Formula & System & Functional & Remark & Initial-state O 1s binding-energy shift (relative to its element's mean in the defect-free film) [eV] \\
\hline
a-InGaZnO$_4$ at a low density of 4.75 g/cm³ & O atom (neighbours Ga at 1.82 Å (which has 4 O), Zn at 1.92 Å (4 O), In at 2.05 Å (5 O)), defect-free, melt-quenched sample 3 & DFT (r2SCAN) & not checked against measurements; a learned potential made the glass & -0.14 \\